Calculated properties

We ran r2SCAN on HSE06 geometries on a defect pair of aluminum incorporated on the zirconium sublattice and carbon incorporated on the oxygen sublattice (AlZr–CO) in baddeleyite (zirconia) (charge 0, spin 1/2, on the O site with 3 Zr at a mean 2.09 Å, about C1 symmetry, nucleus: Zr with 7 O at 2.06 to 2.29 Å and 1 C at 2.78 Å, 2.78 Å from the atom with the most spin) (remark: this charge is never the stable one; the isotropic part is numerically unsure by about 3 MHz; the isotropic part lacks core polarization; in a test radical the isotropic part was over 25% off the all-electron value) and found that its a_iso(⁹¹Zr) is 12.6 MHz.